Calculated properties

Calculations on a KBa₂PbTi₂Nb₂O₁₂(102) slab in P-4m2, #115 with DFT (r2SCAN) yield an E_surf of 0.99 J/m^2.
Calculations on the (100) surface of Pt3Pb2Sb in Cmcm with DFT (r2SCAN) yield an E_surf of 0.67 J/m^2.
With r2SCAN+rVV10, we obtain for a PtGeSe(210) slab in P2₁3, #198 an E_surf of 1.53 J/m^2.
Calculations on a CsAu₃(10-12) slab in P-62m, #189 with r2SCAN+rVV10 (remark: perhaps lowered by a distortion) yield an E_surf of 0.57 J/m^2.
Calculations on a Nb₄SeS₃(10-10) slab in P-6m2, #187 with DFT-PBEsol yield an E_surf of 1.15 J/m^2.
Calculations on a MnRhSn(10-13) slab in P6₃/mmc, #194 with DFT (r2SCAN) yield an E_surf of 1.21 J/m^2.
Calculations on a MgAl₃(0001) slab in P3m1, #156 with DFT (r2SCAN) yield an E_surf of 0.85 J/m^2.
With DFT (r2SCAN), we obtain for a Nb₁₂Ge₃Sb(331) slab in Fm-3, #202 an E_surf of 2.05 J/m^2.
With DFT (r2SCAN), we obtain for the (101) surface of SrHfO3 in Pnma an E_surf of 1.33 J/m^2.
With DFT (r2SCAN), we obtain for the (010) surface of TiGe3O8 in Immm an E_surf of 1.08 J/m^2.
With r2SCAN+rVV10, we obtain for the (10-12) surface of Ca2PtInGaAs3 in P-6m2 an E_surf of 0.98 J/m^2.
With r2SCAN+rVV10, we obtain for a LuScBr₄Cl₂(100) slab in C2/m, #12 an E_surf of 0.10 J/m^2.